Calculated properties

TASK predicts that oxygen vacancy with incorporated hydrogen near the interface between amorphous HfO2 and the amorphous InGa3Zn2O8 beneath it (distance from interface 1 into the amorphous InGa3Zn2O8: 1.4 Å) (remark: one site in one model; the glass itself may hold the carrier; the passivant doesn't stay bonded at the defect; includes a wider rearrangement of the stack; its depth differs with its charge; the same calculation in HSE06 missed its lab check) has a transition level above valence band of amorphous InGa3Zn2O8 (+3/+1) of 2.50 eV.